## Sb2Te3 in C2/m
r²SCAN+D4 results
surface tellurium vacancy formation energy: 1.03 eV